Relaxed structures from a DFT study of O on P's site at the In core of the Lomer edge dislocation in InP (F-43m)

They can include metastable forms and reference structures, such as a clean host or a free molecule. Learned potentials proposed many of the starting structures, and made any amorphous part.

The defect in the dipole's cell (In280OP279, net moment 0.5 μB), relaxed in r2SCAN:
560
Lattice="20.6708 -20.9767 -2.0937 20.6722 20.9767 2.0832 0 0 16.707" pbc="T T T"
P 11.021 -5.539 -0.07
In 9.657 -1.306 -0.056
In 12.387 -1.307 -0.056
In 20.699 -18.756 -0.006
P 22.86 -17.259 -0.007
P 18.73 -17.194 -0.006
In 21.26 -12.768 -0.007
In 25.399 -12.814 -0.005
In 17.183 -12.613 -0.02
In 13.133 -12.443 -0.007
P 27.554 -11.359 -0.007
P 23.349 -11.266 -0.006
P 19.276 -11.195 -0.008
P 11.021 -11.09 -0.002
P 15.204 -11.049 -0.035
In 8.947 -6.911 0.014
In 13.096 -6.911 0.013
In 17.2 -6.83 0.002
In 21.21 -6.741 -0.005
In 25.365 -6.737 -0.007
In 29.588 -6.66 -0.008
In 33.798 -6.66 -0.008
P 6.925 -5.437 0.002
P 15.117 -5.437 0
P 19.133 -5.226 -0.003
P 23.242 -5.225 -0.006
P 27.42 -5.177 -0.007
P 35.966 -5.177 -0.009
P 31.693 -5.07 -0.008
In 1.561 -0.763 0
In 5.718 -0.844 0.006
In 16.325 -0.844 0.003
In 20.482 -0.763 -0.005
In 24.69 -0.733 -0.006
In 38.696 -0.732 -0.011
In 28.961 -0.65 -0.008
In 34.426 -0.648 -0.009
P 20.224 -20.198 2.084
In 23.124 -15.785 2.081
In 18.998 -15.722 2.078
P 25.292 -14.333 2.08
P 21.114 -14.243 2.081
P 17.108 -14.055 2.07
In 19.304 -9.754 2.084
In 23.372 -9.762 2.082
In 27.553 -9.807 2.08
In 11.022 -9.689 2.088
In 15.22 -9.687 2.082
P 8.924 -8.319 2.091
P 13.119 -8.319 2.09
P 17.277 -8.254 2.086
P 25.457 -8.26 2.081
P 21.32 -8.221 2.083
P 29.621 -8.217 2.08
In 11.022 -4.13 2.056
In 7.049 -4.018 2.091
In 14.994 -4.019 2.089
In 18.91 -3.761 2.086
In 23.024 -3.737 2.083
In 27.269 -3.662 2.082
In 36.116 -3.661 2.079
In 31.694 -3.515 2.08
P 9.067 -2.592 2.073
P 12.977 -2.592 2.074
P 5.246 -2.282 2.089
P 16.797 -2.281 2.086
P 20.889 -2.215 2.085
P 25.05 -2.203 2.083
P 38.335 -2.203 2.079
P 29.364 -2.112 2.082
P 34.021 -2.11 2.081
In 8.517 1.97 2.072
In 13.527 1.97 2.071
In 4.21 2.18 2.088
In 17.834 2.18 2.083
In 22.017 2.22 2.083
In 26.099 2.256 2.082
In 37.29 2.258 2.078
In 29.919 2.755 2.083
In 33.473 2.76 2.08
P 11.023 3.184 2.08
P 6.473 3.582 2.078
P 15.571 3.582 2.076
P 19.855 3.717 2.083
P 23.987 3.781 2.081
P 27.813 4.074 2.082
P 35.579 4.078 2.079
P 31.694 4.473 2.082
In 8.945 7.999 2.087
In 13.1 7.999 2.086
In 17.318 8.163 2.087
In 21.457 8.208 2.082
In 25.533 8.362 2.068
In 29.583 8.533 2.078
P 11.023 9.595 2.086
P 15.162 9.617 2.085
P 19.367 9.71 2.083
P 23.44 9.781 2.08
P 27.512 9.927 2.05
In 25.515 14.147 2.088
In 17.35 14.239 2.085
In 21.505 14.235 2.084
P 19.473 15.752 2.084
P 23.582 15.751 2.085
In 20.694 -18.749 4.171
P 22.859 -17.257 4.17
P 18.727 -17.183 4.172
In 21.268 -12.771 4.171
In 25.403 -12.816 4.166
In 17.207 -12.64 4.172
In 13.133 -12.445 4.173
P 27.557 -11.36 4.168
P 23.356 -11.267 4.169
P 19.285 -11.2 4.171
P 11.022 -11.092 4.174
P 15.229 -11.088 4.173
In 8.95 -6.906 4.175
In 13.093 -6.905 4.174
In 17.201 -6.832 4.173
In 21.212 -6.742 4.171
In 25.367 -6.738 4.17
In 29.589 -6.66 4.168
In 33.798 -6.66 4.168
P 11.021 -5.525 4.174
P 6.924 -5.439 4.175
P 15.12 -5.439 4.173
P 19.135 -5.228 4.172
P 23.245 -5.225 4.171
P 27.421 -5.178 4.17
P 35.965 -5.177 4.167
P 31.693 -5.07 4.169
In 9.652 -1.247 4.174
In 12.391 -1.247 4.175
In 1.558 -0.759 4.177
In 5.716 -0.848 4.176
In 16.326 -0.848 4.173
In 20.485 -0.759 4.173
In 24.692 -0.73 4.172
In 38.694 -0.73 4.167
In 28.962 -0.647 4.17
In 34.425 -0.646 4.169
P 7.938 0.595 4.174
P 14.105 0.596 4.173
P 3.75 0.737 4.176
P 18.293 0.737 4.172
P 22.49 0.778 4.173
P 26.697 0.841 4.171
P 36.69 0.843 4.168
P 30.58 1.378 4.172
P 32.813 1.383 4.17
In 11.023 4.783 4.173
In 6.666 5.075 4.174
In 15.379 5.075 4.172
In 19.593 5.192 4.171
In 23.72 5.253 4.165
In 27.698 5.511 4.169
In 35.692 5.514 4.165
In 31.694 5.831 4.166
P 8.924 6.425 4.174
P 13.121 6.425 4.173
P 17.424 6.644 4.172
P 21.603 6.733 4.17
P 25.61 6.919 4.158
P 29.589 7.145 4.167
P 33.799 7.146 4.166
In 11.023 11.161 4.174
In 15.163 11.17 4.173
In 19.344 11.213 4.172
In 23.412 11.222 4.172
In 27.495 11.289 4.168
P 17.259 12.717 4.172
P 25.439 12.722 4.172
P 13.094 12.759 4.174
P 21.395 12.755 4.172
In 19.691 17.24 4.173
In 23.805 17.215 4.174
P 21.826 18.761 4.173
P 20.226 -20.2 6.259
In 23.121 -15.783 6.259
In 18.996 -15.721 6.266
P 25.282 -14.321 6.258
P 21.112 -14.241 6.261
P 17.107 -14.054 6.273
In 19.304 -9.754 6.259
In 23.373 -9.764 6.258
In 27.553 -9.807 6.256
In 11.022 -9.69 6.26
In 15.22 -9.687 6.263
P 8.924 -8.319 6.258
P 13.119 -8.319 6.257
P 17.277 -8.254 6.26
P 25.457 -8.26 6.258
P 21.321 -8.222 6.259
P 29.621 -8.218 6.256
In 11.022 -4.13 6.291
In 7.049 -4.019 6.258
In 14.994 -4.019 6.256
In 18.91 -3.762 6.258
In 23.024 -3.738 6.259
In 27.269 -3.662 6.258
In 36.116 -3.661 6.256
In 31.694 -3.515 6.257
P 9.067 -2.593 6.275
P 12.977 -2.593 6.275
P 5.246 -2.282 6.263
P 16.797 -2.281 6.26
P 20.889 -2.216 6.26
P 25.05 -2.204 6.26
P 38.335 -2.203 6.255
P 29.364 -2.113 6.257
P 34.021 -2.11 6.257
In 8.516 1.97 6.276
In 13.528 1.97 6.275
In 4.209 2.181 6.264
In 17.835 2.182 6.26
In 22.022 2.227 6.26
In 26.099 2.26 6.259
In 37.29 2.263 6.256
In 29.92 2.762 6.259
In 33.472 2.766 6.256
P 11.023 3.185 6.267
P 6.472 3.583 6.271
P 15.572 3.583 6.269
P 19.857 3.719 6.261
P 23.991 3.792 6.26
P 27.813 4.079 6.259
P 35.579 4.084 6.256
P 31.695 4.482 6.257
In 8.947 7.998 6.26
In 13.099 7.999 6.26
In 17.313 8.161 6.258
In 21.449 8.205 6.259
In 25.51 8.335 6.259
In 29.583 8.532 6.258
P 11.022 9.594 6.261
P 15.16 9.616 6.26
P 19.361 9.708 6.259
P 23.431 9.775 6.259
P 27.486 9.888 6.258
In 25.514 14.144 6.259
In 17.349 14.239 6.261
In 21.502 14.235 6.26
P 23.58 15.748 6.26
P 19.47 15.752 6.26
In 20.698 -18.755 8.348
P 22.859 -17.258 8.347
P 18.729 -17.193 8.35
In 21.259 -12.768 8.35
In 25.397 -12.809 8.347
P 27.553 -11.357 8.346
P 23.347 -11.263 8.349
P 11.021 -11.091 8.349
In 8.946 -6.911 8.335
In 13.097 -6.912 8.334
In 17.2 -6.83 8.343
In 21.21 -6.742 8.347
In 25.365 -6.738 8.346
In 29.588 -6.66 8.345
In 33.798 -6.661 8.345
P 6.925 -5.437 8.347
P 15.118 -5.437 8.345
P 19.133 -5.226 8.347
P 23.242 -5.225 8.347
P 27.42 -5.178 8.346
P 35.966 -5.178 8.344
P 31.693 -5.071 8.345
In 5.718 -0.844 8.346
In 16.324 -0.844 8.343
In 20.483 -0.761 8.347
In 24.69 -0.731 8.348
In 38.695 -0.731 8.343
In 28.961 -0.648 8.345
In 34.426 -0.647 8.345
P 18.292 0.738 8.349
P 22.488 0.777 8.348
P 26.696 0.84 8.346
P 36.691 0.842 8.343
P 30.579 1.377 8.345
P 32.813 1.382 8.342
In 11.023 4.795 8.349
In 6.657 5.096 8.349
In 15.388 5.096 8.347
In 19.595 5.193 8.35
In 27.698 5.511 8.349
In 35.692 5.514 8.346
In 31.694 5.831 8.348
P 13.123 6.433 8.35
P 17.434 6.656 8.349
P 21.605 6.734 8.35
P 29.589 7.145 8.349
P 33.799 7.146 8.348
In 11.023 11.161 8.349
In 15.163 11.169 8.349
In 19.343 11.212 8.348
In 23.412 11.222 8.347
In 27.495 11.29 8.349
P 17.259 12.716 8.349
P 25.439 12.723 8.346
P 13.095 12.759 8.35
P 21.395 12.755 8.348
In 19.69 17.239 8.349
In 23.805 17.215 8.346
P 21.826 18.761 8.348
In 17.183 -12.613 8.364
In 13.133 -12.444 8.354
P 19.276 -11.194 8.351
P 15.203 -11.048 8.381
P 11.022 -5.54 8.417
In 9.656 -1.307 8.405
In 12.387 -1.307 8.405
In 1.56 -0.761 8.352
P 7.961 0.562 8.374
P 14.082 0.562 8.373
P 3.751 0.737 8.353
In 23.721 5.254 8.353
P 8.922 6.433 8.351
P 25.611 6.92 8.361
P 20.226 -20.201 10.436
In 23.122 -15.783 10.436
In 19 -15.727 10.437
P 25.282 -14.32 10.435
P 21.111 -14.243 10.437
P 17.108 -14.065 10.44
In 23.362 -9.759 10.437
In 27.548 -9.805 10.435
In 11.022 -9.701 10.435
In 19.287 -9.749 10.439
P 25.45 -8.259 10.435
P 17.258 -8.244 10.438
P 21.306 -8.217 10.438
P 29.619 -8.217 10.434
In 7.024 -4.021 10.433
In 15.019 -4.021 10.431
In 18.906 -3.763 10.434
In 23.02 -3.738 10.436
In 27.267 -3.663 10.435
In 36.118 -3.662 10.432
In 31.694 -3.516 10.434
P 5.245 -2.271 10.438
P 16.798 -2.271 10.435
P 20.884 -2.217 10.437
P 25.047 -2.205 10.436
P 38.339 -2.205 10.431
P 29.363 -2.113 10.434
P 34.022 -2.111 10.433
In 8.508 2.004 10.436
In 13.536 2.004 10.435
In 4.209 2.183 10.441
In 17.835 2.183 10.436
In 22.018 2.221 10.437
In 26.099 2.256 10.436
In 37.29 2.258 10.432
In 29.919 2.755 10.434
In 33.473 2.76 10.432
P 11.023 3.199 10.44
P 6.462 3.602 10.439
P 15.582 3.602 10.436
P 19.857 3.719 10.438
P 23.988 3.782 10.437
P 27.813 4.074 10.435
P 35.579 4.078 10.432
P 31.694 4.473 10.432
In 8.945 8.003 10.438
In 13.1 8.003 10.438
In 17.32 8.167 10.438
In 21.458 8.208 10.438
In 29.582 8.532 10.438
P 11.022 9.597 10.439
P 15.163 9.619 10.439
P 19.37 9.712 10.439
P 23.441 9.782 10.439
In 25.515 14.147 10.43
In 17.35 14.239 10.437
In 21.505 14.234 10.436
P 19.473 15.752 10.437
P 23.581 15.75 10.434
In 15.173 -9.631 10.473
P 8.989 -8.238 10.479
P 13.056 -8.239 10.477
P 9.095 -2.679 10.519
P 12.948 -2.68 10.519
In 25.533 8.363 10.451
P 27.512 9.928 10.467
In 11.021 -4.253 10.598
In 20.698 -18.755 12.525
P 22.859 -17.258 12.524
P 18.729 -17.193 12.525
In 21.261 -12.769 12.525
In 25.397 -12.81 12.524
In 17.195 -12.628 12.526
In 13.127 -12.454 12.527
P 27.553 -11.357 12.523
P 23.347 -11.263 12.525
P 19.277 -11.197 12.525
P 11.022 -11.094 12.528
P 15.21 -11.077 12.527
In 9.133 -6.769 12.527
In 12.911 -6.769 12.526
In 17.136 -6.835 12.527
In 21.176 -6.736 12.525
In 25.351 -6.737 12.524
In 29.585 -6.66 12.522
In 33.802 -6.66 12.522
O 11.021 -5.569 12.527
P 7.008 -5.428 12.528
P 15.036 -5.429 12.527
P 19.079 -5.23 12.525
P 23.22 -5.228 12.524
P 27.411 -5.18 12.523
P 35.974 -5.179 12.521
P 31.693 -5.072 12.522
In 9.651 -1.201 12.528
In 12.392 -1.202 12.527
In 1.559 -0.761 12.53
In 5.713 -0.844 12.53
In 16.329 -0.844 12.527
In 20.484 -0.761 12.525
In 24.691 -0.732 12.524
In 38.696 -0.732 12.52
In 28.961 -0.65 12.522
In 34.426 -0.648 12.521
P 7.925 0.615 12.527
P 14.118 0.615 12.526
P 3.748 0.739 12.53
P 18.295 0.739 12.525
P 22.489 0.775 12.525
P 26.696 0.838 12.524
P 36.691 0.84 12.52
P 30.579 1.375 12.522
P 32.813 1.379 12.52
In 11.023 4.801 12.527
In 6.657 5.097 12.528
In 15.388 5.097 12.526
In 19.595 5.193 12.526
In 23.718 5.248 12.525
In 27.699 5.505 12.525
In 35.691 5.508 12.522
In 31.694 5.821 12.522
P 8.921 6.435 12.528
P 13.124 6.435 12.527
P 17.434 6.656 12.527
P 21.606 6.733 12.526
P 25.609 6.91 12.527
P 29.591 7.136 12.522
P 33.797 7.138 12.521
In 11.023 11.163 12.528
In 15.168 11.172 12.527
In 19.354 11.217 12.527
In 23.429 11.227 12.527
P 17.266 12.718 12.527
P 25.458 12.733 12.524
P 13.097 12.76 12.527
P 21.41 12.759 12.527
In 19.695 17.239 12.525
In 23.809 17.213 12.522
P 21.831 18.76 12.525
In 27.544 11.346 12.559
In 11.021 -4.252 14.454
P 9.096 -2.677 14.537
P 12.947 -2.678 14.536
P 20.227 -20.202 14.612
In 23.122 -15.784 14.612
In 19 -15.727 14.613
P 25.282 -14.321 14.612
P 21.112 -14.243 14.613
P 17.108 -14.065 14.611
In 23.363 -9.76 14.612
In 27.549 -9.805 14.612
In 11.022 -9.7 14.62
In 19.288 -9.75 14.611
In 15.172 -9.63 14.58
P 25.45 -8.259 14.612
P 8.988 -8.237 14.577
P 13.055 -8.238 14.576
P 17.259 -8.244 14.615
P 21.307 -8.218 14.612
P 29.619 -8.217 14.611
In 7.025 -4.02 14.624
In 15.018 -4.021 14.622
In 18.905 -3.764 14.616
In 23.02 -3.739 14.612
In 27.267 -3.663 14.611
In 36.118 -3.662 14.609
In 31.694 -3.516 14.61
P 5.245 -2.272 14.621
P 16.797 -2.272 14.618
P 20.883 -2.218 14.612
P 25.047 -2.205 14.612
P 38.339 -2.205 14.608
P 29.363 -2.114 14.61
P 34.022 -2.112 14.61
In 8.508 2.004 14.619
In 13.536 2.004 14.617
In 4.209 2.183 14.619
In 17.836 2.183 14.614
In 22.018 2.221 14.614
In 26.098 2.255 14.612
In 37.291 2.257 14.609
In 29.92 2.753 14.612
In 33.473 2.758 14.609
P 11.023 3.199 14.614
P 6.462 3.602 14.618
P 15.583 3.602 14.616
P 19.857 3.718 14.614
P 23.988 3.782 14.613
P 27.813 4.072 14.612
P 35.578 4.076 14.609
P 31.694 4.472 14.611
In 8.945 8.004 14.617
In 13.1 8.004 14.616
In 17.319 8.167 14.616
In 21.456 8.207 14.614
In 25.521 8.347 14.613
In 29.589 8.522 14.612
P 11.023 9.597 14.616
P 15.163 9.619 14.616
P 19.369 9.712 14.614
P 23.44 9.78 14.613
P 27.505 9.899 14.612
In 25.58 14.142 14.613
In 17.364 14.24 14.615
In 21.539 14.24 14.614
P 19.495 15.749 14.614
P 23.636 15.747 14.613
P 7.961 0.562 16.681
P 14.082 0.562 16.68
P 3.751 0.737 16.706
P 18.293 0.737 16.701
P 22.487 0.774 16.701
P 26.696 0.837 16.7
P 36.691 0.84 16.697
P 30.579 1.375 16.701
P 32.813 1.379 16.699
In 11.023 4.795 16.705
In 6.657 5.096 16.708
In 15.388 5.096 16.705
In 19.595 5.193 16.703
In 23.718 5.248 16.701
In 27.699 5.505 16.7
In 35.691 5.508 16.697
In 31.694 5.821 16.7
P 8.922 6.433 16.705
P 13.123 6.433 16.704
P 17.434 6.655 16.704
P 21.606 6.732 16.701
P 25.609 6.91 16.699
P 29.591 7.137 16.701
P 33.797 7.138 16.7
In 11.023 11.162 16.705
In 15.168 11.171 16.704
In 19.353 11.216 16.702
In 23.429 11.227 16.699
In 27.544 11.347 16.665
P 17.266 12.718 16.703
P 25.458 12.733 16.701
P 13.097 12.759 16.705
P 21.409 12.758 16.701
In 19.695 17.238 16.702
In 23.81 17.212 16.704
P 21.832 18.758 16.7
